Calculated properties

At the DD-RSH-CAM level, interstitial Ni (Ni(i)) in cuprite (cuprous oxide) (remark: this charge state isn't settled) shows a distance from the Ni atom to its nearest neighbour, O (charge +2) of 1.92 Å and a distance from the Ni atom to its nearest neighbour, O (charge +1) of 1.90 Å.
At the HSE06 level, a Ni atom occupying a Sn lattice site (NiSn) in rutile tin dioxide shows a distance from the Ni atom to its nearest neighbour, O (charge +2) of 1.82 Å, a displacement of the Ni atom from the lattice site (charge +2) of 0.22 Å, a distance from the Ni atom to its nearest neighbour, O (charge +1) of 1.83 Å, a displacement of the Ni atom from the lattice site (charge +1) of 0.12 Å, a distance from the Ni atom to its nearest neighbour, O (charge 0) of 1.92 Å and a displacement of the Ni atom from the lattice site (charge 0) of 0.00 Å.
According to HSE06, a Ni atom occupying a Ti lattice site (NiTi) in tetragonal barium titanate (remark: the perfect host is probably unstable at 0 K; this charge state isn't settled) has a distance from the Ni atom to its nearest neighbour, O (charge 0) of 1.81 Å, a displacement of the Ni atom from the lattice site (charge 0) of 0.12 Å, a distance from the Ni atom to its nearest neighbour, O (charge -2) of 2.08 Å, a displacement of the Ni atom from the lattice site (charge -2) of 0.09 Å, a distance from the Ni atom to its nearest neighbour, O (charge -4) of 2.06 Å and a displacement of the Ni atom from the lattice site (charge -4) of 0.08 Å.